First-principles data

According to r2SCAN meta-GGA, tetragonal NbHf2Si2 [P4/mbm, No. 127] has a magnetic moment of 0.00 μB/atom.